Calculated properties

Crystal; Symmetry; Functional; Remark; Bulk elastic modulus [GPa]
TiCu2Ag6; Immm; PET-OMat-S (machine-learned potential); -; 99
Al2Si2S5O; Cm; Hartree-Fock; -; 91
Ca₃Bi₂Sb; P6₃/mcm; MACE-MPA-0 (machine-learned potential); -; 37
ZrPtPd₄; F4̄3m; GGA-PBEsol; -; 205
Nb3TaC3; Cmcm; PET-OMAD-S (machine-learned potential); -; 251
CuCdHgAlSe₄; I4̄; GGA-PBEsol; -; 61
Mo₃MnGa₂C₂; P3m1; GGA-PBEsol; -; 204
Al₅NAs₄; Cm; GGA-PBEsol; -; 83
Rb₂Li₂PbO₄; C2/m; GGA-PBEsol; -; 62
Sr₃Au₂Al₇; R3̄m; GGA-PBEsol; -; 65
Pd₄Au₃In₂; C2/m; GGA-PBEsol; -; 165
delafossite AgInO₂; -; GAM; -; 97
Mg2LaSnGe; I4mm; GGA-PBEsol; -; 58
SrTiF₆; R3̄m; GGA-PBEsol; -; 63
FeCoNi₆; Fm3̄m; GGA-PBEsol; -; 232
InGa3Al2N6; Pmm2; MACE-MPA-0 (machine-learned potential); -; 162
YZr2Ni9; R-3m; GGA-PBEsol; -; 182
FePt₃Au₂; C2/m; EAM (force field); -; 232
Nb₃Co; Pm3̄n; MACE-MPA-0 (machine-learned potential); -; 206
MgZr₃; Fmmm; GGA-PBEsol; -; 86
Cd₂Zn₄STe₄Se; Cm; Stillinger-Weber (force field); -; 60
Pt4Ag2SeS5; Cm; r²SCAN; -; 68
GaAlBAs₃; Imm2; GGA-PBEsol; -; 86
LaMn₁₂; I4/mmm; GGA-PBEsol; doubtful; 190
Au8ZnAl2; P-1; PET-OMAD-S (machine-learned potential); -; 140
CaSnSe₂; P4/mmm; GGA-PBEsol; -; 54
ordered Ba₀.₅Sr₀.₅PdTe; Pc; MACE-MPA-0 (machine-learned potential); -; 47
Mg₂Cd₃ZnTe₆; Cm; GGA-PBEsol; -; 41
LaScGa₂; P4/mmm; HISS; -; 70
BaSr2S3; C2/c; r²SCAN; -; 49
CoNiCu₃; Cm; EAM (force field); -; 135
ScFeRuCP; Cmc2₁; PET-OMat-S (machine-learned potential); -; 199